rhombohedral Ba2MgAu6Si [#166], (11-20) surface plane, 10.1 Å film
functional: HSEsol
remark: doubtful: it includes the strain energy of another functional's geometry
surface energy σ: 0.71 J m⁻²

ceria (ceric oxide) [#225], (111) surface plane, 9.3 Å film
functional: CHGNet 0.3.0 (machine-learned potential)
surface energy σ: 0.61 J m⁻²
expt.: CeO2 (Fm-3m): mean surface energy 0.86 J/m² (surface enthalpy, hydrated surface, averaged over facets, calorimetry on nanoparticles)

Ta4RhCo [P4/mcc], (101) surface, 7.8 Å film
functional: DFT (r2SCAN)
surface energy σ: 2.81 J m⁻²

orthorhombic SrAu2AgGe [#44], (100) surface plane, 8.8 Å film
functional: hybrid DFT (HSE06)
remark: doubtful: it includes the strain energy of another functional's geometry
surface energy σ: 0.79 J m⁻²

monoclinic Sc6GeTe5 [#12], (010) surface plane, 6.1 Å film
functional: PET-MAD-S 1.6 (machine-learned potential)
surface energy σ: 0.68 J m⁻²

orthorhombic manganese aluminum [#51], (100) surface plane, 21.3 Å film
functional: vdW-DF-cx
remark: doubtful: it includes the strain energy of another functional's geometry
surface energy σ: 2.12 J m⁻²

orthorhombic LaCuO3 [#57], (100) surface plane, 8.0 Å film
functional: HISS
remark: doubtful: it includes the strain energy of another functional's geometry
surface energy σ: 0.87 J m⁻²

monoclinic AgBS2 [#15], (001) surface plane, 4.6 Å film
functional: BEEF-vdW
remark: doubtful: it includes the strain energy of another functional's geometry
surface energy σ: 0.25 J m⁻²

tetragonal TaPd5Zn4 [#123], (110) surface plane, 4.0 Å film
functional: vdW-DF2
remark: doubtful: it includes the strain energy of another functional's geometry
surface energy σ: 0.95 J m⁻²

orthorhombic barium chromate(VI) [#63], (001) surface plane, 15.9 Å film
functional: hybrid DFT (HSE06)
surface energy σ: 0.23 J m⁻²

tetragonal Y4SiSe3 [#139], (100) surface plane, 8.6 Å film
functional: DFT (r2SCAN)
surface energy σ: 0.65 J m⁻²

tetragonal La2PdO2 [#139], (100) surface plane, 7.9 Å film
functional: vdW-DF2
remark: doubtful: it includes the strain energy of another functional's geometry
surface energy σ: 0.84 J m⁻²

SrMgZn [P-6m2], (11-20) surface, 12.0 Å film
functional: MACE-MPA-0 (machine-learned potential)
surface energy σ: 0.57 J m⁻²

tetragonal CsPb2F5 [#139], (100) surface plane, 4.7 Å film
functional: SevenNet-l3i5 (machine-learned potential)
remark: doubtful: the cells may differ in a second way, such as a distortion that only some of them made, so their differences needn't come from the stated change
surface energy σ: 0.11 J m⁻²

tetragonal SrZrPd2 [#123], (110) surface plane, 9.6 Å film
functional: mBEEF
remark: doubtful: it includes the strain energy of another functional's geometry
surface energy σ: 0.78 J m⁻²

orthorhombic YAuSi [#62], (001) surface plane, 11.6 Å film
functional: SevenNet-0 (machine-learned potential)
surface energy σ: 1.19 J m⁻²

trigonal FeCo3Pd2 [#156], (11-20) surface plane, 3.9 Å film
functional: HSEsol
remark: doubtful: it includes the strain energy of another functional's geometry
surface energy σ: 1.92 J m⁻²

tetragonal CaNi4Ge6 [#121], (001) surface plane, 13.1 Å film
functional: DFT (r2SCAN)
surface energy σ: 0.68 J m⁻²

tetragonal SnGe7C2 [#119], (100) surface plane, 3.7 Å film
functional: hybrid DFT (HSE06)
remark: doubtful: it includes the strain energy of another functional's geometry
surface energy σ: 0.65 J m⁻²

CaAuAs [P-6m2], (11-20) surface, 19.5 Å film
functional: MACE-MPA-0 (machine-learned potential)
surface energy σ: 0.80 J m⁻²

tetragonal Hf3Zr2CN4 [#107], (110) surface plane, 4.5 Å film
functional: DFT (r2SCAN)
surface energy σ: 1.71 J m⁻²

Mg3RhAg2 [P-3m1], (10-10) surface, 3.9 Å film
functional: DFT (r2SCAN)
surface energy σ: 1.11 J m⁻²

tetragonal SrPdSi3 [#107], (100) surface plane, 10.7 Å film
functional: DFT (PBEsol)
surface energy σ: 0.99 J m⁻²

tetragonal LaBi3 [#139], (100) surface plane, 9.4 Å film
functional: hybrid DFT (HSE06)
remark: doubtful: it includes the strain energy of another functional's geometry
surface energy σ: 0.58 J m⁻²